| Crystal | Space group | Case | Method | Remark | ω_max(Γ) [cm^-1] |
|---|---|---|---|---|---|
| WMo3SSe7 | P3m1 | - | GFN1-xTB (tight binding) | doubtful: it relaxed to a cell whose proportions differ from the given one's by over 8%; without LO-TO splitting | 362 |
| Ti3SeS | Cmcm, no. 63 | - | PET-OMat-S (machine-learned potential) | without LO-TO splitting | 347 |
| Ag3Zn | Pm-3m, no. 221 | - | r²SCAN | without LO-TO splitting | 169 |
| CuHg2InSe4 | I-4 | +0.5% biaxial strain in the (001) plane | SevenNet-0 (machine-learned potential) | without LO-TO splitting | 188 |
| ordered CaIn0.5Ga0.5N | P4mm, no. 99 | - | PET-OMat-S (machine-learned potential) | without LO-TO splitting | 669 |
| AuRu2Y3 | P4/mmm, no. 123 | -1.5% uniaxial strain along [100] | GGA-PBEsol | without LO-TO splitting | 212 |
| cubic Laves phase Co2Yb | - | - | SOGGA | doubtful; without LO-TO splitting | 310 |
| GaZrSc2 | P4/mmm, no. 123 | - | SevenNet-l3i5 (machine-learned potential) | without LO-TO splitting | 174 |
| Co2TaB2 | I4/mmm, no. 139 | -0.75% biaxial strain in the (110) plane | HSE06 | without LO-TO splitting | 678 |
| LaCoAl5 | P4/mmm | at 4.5 GPa | HSE06 | without LO-TO splitting | 406 |
| ordered Cd0.8Hg0.2Se | R3m, no. 160 | - | HSE06 | without LO-TO splitting | 197 |
| InIrZrMg | F-43m, no. 216 | +1.5% biaxial strain in the (001) plane | PET-OMat-S (machine-learned potential) | without LO-TO splitting | 278 |